Calculated properties

At the optB88-vdW//rev-vdW-DF2 level, the reaction Hf(CH3O)(MeCp)2(CH3)* → Hf(cyclo[C(CH2)CHCHCHCH])(CH3O)(MeCp)(CH3)* + H* on Si-terminated HfSi(210) (axes b < c < a) (remark: the same calculation in rev-vdW-DF2 missed its lab check) shows an activation barrier from the adsorbed reactant of 1.06 eV and an energy of the transition state relative to the gas-phase reactant of -0.99 eV. According to rev-vdW-DF2, the reaction MoH2(EtCp)2* → MoH2(cyclo[C(CH2CH2)CHCHCHCH])(EtCp)* + H* on Mo(110) precovered with 9.1 NH per nm² (cell cross-section 1.75 nm^2) (remark: this method missed its lab check on clean surfaces' barriers; the layer rearranges into a higher form than its reference, and a lower one may exist; an adsorbate's ring lies on the surface, and has nearly left its metal; the layer has a lower arrangement that the search missed; the program warned about an electronic state) has an activation barrier from the adsorbed reactant of 1.15 eV. According to RPBE//rev-vdW-DF2, the reaction HfH(cyclo[CCHCHCHCH])Cp(NH)Cl* → Hf(cyclo[CCHCHCHCH])Cp(NH)Cl* + H* on Hf/N-terminated HfN(100) (remark: the saddle has no imaginary mode on a rigid slab) has an activation barrier from the adsorbed reactant of 1.01 eV. According to rev-vdW-DF2, the reaction Al(CH3)2Cl* → Al(CH3)2* + Cl* on Al-terminated Al3Ta(110) precovered with 17.2 Al per nm² (1.4 nm² cell) (remark: this method missed its lab check on clean surfaces' barriers) has an activation barrier from the adsorbed reactant of 0.18 eV, a reverse activation barrier from the separately adsorbed products of 0.20 eV and an energy of the transition state relative to the gas-phase reactant of -0.74 eV. At the r²SCAN+rVV10//rev-vdW-DF2 level, O₂* → 2 O* on Ir(111) with 2.5 nm⁻² of preadsorbed Me-amd (1.61 nm² cell, Me-amd: N,N'-dimethylacetamidinate) (remark: the same calculation in rev-vdW-DF2 missed its lab check on clean surfaces' barriers; an adsorbed state may be short-lived) shows an activation barrier from the adsorbed reactant of 0.12 eV. At the optB88-vdW//rev-vdW-DF2 level, the reaction SiH₂I₂* → SiH₂I* + I* on Si-terminated tetragonal MoSi₂(112) precovered with 4.0 PF₃ per nm² (cell cross-section 1.24 nm^2) (remark: the same calculation in rev-vdW-DF2 missed its lab check on clean surfaces' barriers; the surface itself rearranges; the layer rearranges into a lower form than its reference; an adsorbed state may be short-lived; the layer has a lower arrangement that the search missed; counts from the reactant's rearranged layer; the top may be too high, as its layer is in a higher form than the reactant's; the search may have missed a lower arrangement of the layer; only an estimate, as no saddle converged) shows an activation barrier from the adsorbed reactant of 0.48 eV. At the RPBE//rev-vdW-DF2 level, the reaction SiH3N(CH3)2* → N(CH3)2* + SiH3* on Ni-terminated δ-Ni2Si(100) (axes b < a < c) precovered with 2.9 PF3 per nm² (1.05 nm² cell) (remark: the layer rearranges into a higher form than its reference, and a lower one may exist; an adsorbed state may be short-lived; it may split as it lands) shows an activation barrier from the adsorbed reactant of 0.94 eV. According to rev-vdW-DF2, H transfer to the surface (SiH₃Cl* → SiH₂Cl* + H*) on the Si-terminated TaSi₂(101̄2) slab with a preadsorbed Br layer of 7.9 atoms nm⁻² (cell cross-section 1.53 nm^2) (remark: this method missed its lab check on clean surfaces' barriers; the surface itself rearranges; an adsorbed state may be short-lived; the layer has a lower arrangement that the search missed; may include a further rebuilding of the surface) has an activation barrier from the adsorbed reactant of 1.08 eV. At the optB88-vdW//rev-vdW-DF2 level, the reaction SiFI2* → SiI2* + F* on Si-terminated ZrSi2(021) (axes c < a < b) (remark: the same calculation in rev-vdW-DF2 missed its lab check) shows an activation barrier from the adsorbed reactant of 0.76 eV. At the optB88-vdW//rev-vdW-DF2 level, CH₃CNCH₂(ads) → CH₃C(ads) + CH₂N(ads) on Al/Cu-terminated θ CuAl₂(101) (remark: the same calculation in rev-vdW-DF2 missed its lab check) shows an activation barrier from the adsorbed reactant of 1.32 eV. At the rev-vdW-DF2 level, O₃* → O₂* + O* on Rh(111) precovered with 9.9 CO/nm² (cell cross-section 1.01 nm^2) (remark: this method missed its lab check on clean surfaces' barriers; it may split as it lands) shows an activation barrier from the adsorbed reactant of 0.00 eV. According to rev-vdW-DF2, the reaction Mo(NH3)(PF3)3* → Mo(NH2)(PF3)3* + H* on Mo/N-terminated β-Mo2N(001) (remark: this method missed its lab check; only an estimate, as no saddle converged) has an activation barrier from the adsorbed reactant of 0.48 eV. At the RPBE//rev-vdW-DF2 level, the reaction NiCp2* → Ni(cyclo[CCHCHCHCH])(Cp)* + H* on Ni/Si-terminated NiSi(111) precovered with 2.6 N(CH3)2 per nm² (cell cross-section 1.54 nm^2) (remark: the reactant is unbound in this method, so this means little) shows an activation barrier from the adsorbed reactant of 0.83 eV. At the rev-vdW-DF2 level, the reaction Al(EtCp)Cl2* → Al(EtCp)Cl* + Cl* on Al-terminated NiAl(100) (remark: this method missed its lab check; an adsorbate's ring lies on the surface, and has nearly left its metal) shows an activation barrier from the adsorbed reactant of 0.33 eV. According to rev-vdW-DF2, the surface reaction CH₂N(CH₂)CH₂_ads → CH₂N(CH)CH₂_ads + H_ads on single-crystal Pt(111) (remark: this method missed its lab check) has an activation barrier from the adsorbed reactant of 1.59 eV. According to RPBE//rev-vdW-DF2, the dissociation of adsorbed CH₃CH₂OH into adsorbed CH₂CH₂OH and H on F-precovered Ru(0001) (11.8 F atoms per nm²) (cell cross-section 1.02 nm^2) (remark: the barrier may be too high, as the path starts above the reactants' lowest state) has an activation barrier from the adsorbed reactant of 2.36 eV, a reverse activation barrier from the separately adsorbed products of 0.18 eV and an energy of the transition state less that on the clean surface, both relative to the gas of 0.94 eV.